DFT results

Q: What does LAK ΔSCF on r2SCAN geometries give for an O atom (neighbours Ga at 1.83 Å (which has 4 O), Zn at 1.95 Å (4 O), In at 2.06 Å (5 O); 2.53 Å from the defect) at an O vacancy (charge 0; the missing O was bonded to 1 In and 2 Zn; nearest metals Zn at 1.9 Å, In at 1.9 Å, Zn at 2.3 Å, Ga at 2.8 Å and Ga at 3.0 Å) in amorphous InGaZnO4 (remark: not checked against measurements; a learned potential made the glass)?
A: The O 1s XPS binding energy shift vs. the mean over O atoms in the defect-free film is 0.16 eV.